First-principles data

ordered Sn0.5Ge1.5O3 (space group #146) by r2SCAN+rVV10 → softest optical mode frequency at q = 0 (negative if unstable) 133.6 cm^-1